{"compound": "TaTiSi₄", "space_group": "Amm2", "method": "PBEsol", "formation enthalpy [eV per atom]": -0.51}